Mo(110) with half a monolayer of O adsorbed at three-fold hollows in a (2×1) pattern, surface Mo atom (bonded to O and 10 Mo, and to Co of the adsorbate; 1.1 Å below the adsorbate-free surface's top heavy atom) beside reacted dicobalt hexacarbonyl tert-butylacetylene (rearranged), at a coverage of 0.55/nm²; RPBE ΔSCF on r2SCAN+rVV10 geometries (remark: its lab check passed, but had no case like this; other products may be lower); Mo 3d5/2 core-level binding energy (CLBE, Fermi-level reference, aligned to one measured peak) 228.01 eV; Mo 3d5/2 chemical shift referenced to the substrate's own Mo 3d5/2 line 0.12 eV
uncovered (0001) face of titanium, Mo atom (in Cl4Mo; bonded to 4 Cl, and to 3 Ti of the surface) of the adsorbed product of the step MoCl5 → MoCl4* + Cl*, at a coverage of 0.84/nm²; PBEsol ΔSCF on r2SCAN+rVV10 geometries (remark: its lab check passed, but had no case like this; its calibration, in a metal, may not carry over; the product may have lower forms; less sure for a transition metal in a compound); Mo 3d5/2 core-level binding energy (CLBE, Fermi-level reference, aligned to one measured peak) 227.38 eV